DFT results

## amorphous In-Ga oxide (In:Ga = 1:2), In atom (neighbours O at 2.06, 2.10, 2.11, 2.17 and 2.30 Å; nearest metal Ga at 2.92 Å; 4.73 Å from the defect) at an O vacancy (charge +1; the missing O was bonded to 2 In and 1 Ga; nearest metals Ga at 1.9 Å, In at 2.1 Å, In at 2.4 Å, Ga at 3.0 Å and Ga at 3.4 Å)
LAK on r2SCAN geometries results
remark: not checked against measurements; a learned potential made the glass; the isotropic part lacks core polarization; this form is never the stable one in HSE06
Fermi contact term for ¹¹⁵In: 116 MHz
principal value of A(¹¹⁵In) with the smallest magnitude: 111 MHz
¹¹⁵In hyperfine coupling tensor principal component (intermediate in magnitude): 112 MHz
A_max(¹¹⁵In) (hyperfine principal value of largest magnitude): 125 MHz

## gas-phase reaction InH2(nPr) → InH + C3H8
r2SCAN-D4//PBE0-D3(BJ) results
remark: not checked against measurements
ΔH‡_298K for a single step: 184.1 kJ mol⁻¹

## gas-phase dissociative electron attachment e⁻ + ZnCl(StBu) → ZnCl⁻ + StBu
PBE0-D3(BJ)//ωB97X-D3(BJ) results
remark: not checked against measurements
thermodynamic threshold (T = 0 K): 1.26 eV

## a-InGaZnO (In:Ga:Zn = 4:2:3), O atom (bonded to 1 In and 3 Zn; 2.67 Å from the defect) at an O vacancy holding one H (charge -1; as H on metal; the missing O was bonded to 3 In; nearest metals In at 1.4 Å, In at 2.1 Å, In at 2.3 Å, Zn at 2.9 Å and Zn at 3.3 Å)
r2SCAN results
remark: such values missed their lab check; a learned potential made the glass; it may ionize in a larger cell; metals trap two of the electrons, and in HSE06 such forms are almost never as stable as charge +1
¹⁷O quadrupole coupling constant (C_Q): -1.06 MHz
η (EFG): 0.58

## 2×1-reconstructed Si0.5Ge0.5(100) surface, one F per dimer atom, etch step (*Ge)2(*GeF)SiF + HF(g) → (*Ge)2SiF2 + *GeHF (HF breaking the Si-Ge dimer bond), initial first coordination shell of one Si: F at 1.59 Å and Ge at 2.38, 2.39, 2.46 Å, in-plane cell area 1.22 nm²
transition-state theory on HSE06-D3(BJ)//r2SCAN+rVV10 results
remark: r2SCAN+rVV10 missed its lab check on barriers; one random arrangement of the alloy
log10(rate/s⁻¹) per free site, from the gas at 1 Torr and 25 °C: -14.3
log10(rate/s⁻¹) per free site, from the gas at 1 Torr and 250 °C: -6.9
log10(rate/s⁻¹) per free site, from the gas at 1 Torr and 600 °C: -2.8
log10 k_ads→TS (s⁻¹) at 25 °C, adsorbed state as reactant: -9.0
log10 k_ads→TS (s⁻¹) at 250 °C, adsorbed state as reactant: 0.4
log10 k_ads→TS (s⁻¹) at 600 °C, adsorbed state as reactant: 5.5

## gas-phase DEA reaction GeHFCl + e⁻ → GeHCl⁻ + F
ωB97M-V//ωB97X-D3(BJ) results
remark: not checked against measurements
thermodynamic threshold (T = 0 K): 2.51 eV

## antiparallel BL SnS2 in the AbC AcB → AbC BaC sliding transition, stacking notation starts at the bottom, capitals mark anions
optB86b-vdW results
remark: not checked against measurements; sensitive to the choice of valence shells
shear domain wall energy γDW from the Frenkel-Kontorova model: 0.753 eV/nm
EDW (tensile wall, FK model): 1.220 eV/nm
Frenkel–Kontorova width of a tensile-type domain wall: 5.64 nm

## B11 TiCu, (110) single crystal, transport along [1-10], fully diffuse surface scattering (p = 0)
r2SCAN + a Boltzmann size-effect model results
remark: not checked against measurements; its bulk resistivity comes from a calculation that missed its lab check
film resistivity ρ at t = 5 nm, T = 295 K: 23.9 micro-ohm cm
film resistivity ρ at t = 10 nm, T = 295 K: 20.2 micro-ohm cm
film resistivity ρ at t = 20 nm, T = 295 K: 18.1 micro-ohm cm